{"formula": "free-standing SnO2(100) thin film (rutile, P42/mnm, 6 cation layers)", "case": "cell: 2×1, cell area: 30 Å², NH3 uptake: 2 per face per cell", "xc": "r2SCAN+rVV10", "remark": "not checked against measurements; sensitive to the arrangement of H", "absolute vacuum-level difference between the two surfaces [eV]": 0.02}
{"formula": "free-standing 8-cation-layer (11-20) slab of hexagonal P-3m1 La2O3", "case": "indexed with a = 3.9 Å, b = 3.9 Å, c = 6.1 Å, coverage of 2 H2O per 41 Å² on each surface", "xc": "LDA on r2SCAN+rVV10 geometries", "remark": "not checked against measurements; sensitive to the arrangement of H", "absolute vacuum-level difference between the two surfaces [eV]": 0.01}
{"formula": "a free-standing (110) film of 4 cation layers cut from rutile (P42/mnm) GeO2", "case": "2×1 cell, with 2 HF taken up on each face per 36 Å² cell", "xc": "r2SCAN+rVV10", "remark": "not checked against measurements; sensitive to the arrangement of H", "absolute vacuum-level difference between the two surfaces [eV]": 0.00, "ionisation energy change ΔIE from the bare film (bulk band-edge reference, two-face average) [eV]": -0.39}
{"formula": "free-standing (111) slab of nonpolar orthorhombic (Pbcn) Hf0.5Zr0.5O2 with 5 cation layers", "case": "indexing cell: 4.9 × 5.7 × 5.2 Å, cation order: alternating Hf/Zr planes, HF coverage: 1 per 48 Å² cell on each face", "xc": "PBEsol on r2SCAN+rVV10 geometries", "remark": "not checked against measurements; it may have no barrier to the lower form; sensitive to the arrangement of H; only metastable", "absolute vacuum-level difference between the two surfaces [eV]": 0.09}
{"formula": "free-standing (010) slab of nonpolar orthorhombic (Pbcn) ZrO2 with 6 cation layers", "case": "indexed with a = 5.0 Å, b = 5.6 Å, c = 5.2 Å, coverage of 2 H2O per 26 Å² on each surface", "xc": "r2SCAN on r2SCAN+rVV10 geometries", "remark": "not checked against measurements; the Pbcn crystal isn't quite a minimum; it may have no barrier to the lower form; sensitive to the arrangement of H; only metastable", "absolute vacuum-level difference between the two surfaces [eV]": 0.01}
{"formula": "freestanding Ga2O3 membrane with (001) faces and 3 cation layers, taken from the β polymorph (C2/m)", "case": "indexed with a = 12.2 Å, b = 3.0 Å, c = 5.8 Å, no adsorbates", "xc": "LDA on r2SCAN+rVV10 geometries", "remark": "not checked against measurements; it may have no barrier to the lower form; only metastable", "absolute vacuum-level difference between the two surfaces [eV]": 0.34}
{"formula": "a free-standing (100) film of 6 cation layers cut from body-centred tetragonal (P42/mnm) GaN", "case": "indexed on a 5.5 × 5.5 × 3.2 Å cell, 2×1 cell, with 4 H2O taken up on each face per 35 Å² cell", "xc": "LDA on r2SCAN+rVV10 geometries", "remark": "not checked against measurements; sensitive to the arrangement of H", "absolute vacuum-level difference between the two surfaces [eV]": 0.00}
{"formula": "a free-standing (10-10) film of 12 cation layers cut from α (corundum, R-3c) Al2O3", "case": "indexed on a 4.8 × 4.8 × 13.0 Å cell, with 2 × (O replaced by 2 F) on each face per 62 Å² cell", "xc": "r2SCAN on r2SCAN+rVV10 geometries", "remark": "not checked against measurements", "absolute vacuum-level difference between the two surfaces [eV]": 0.00}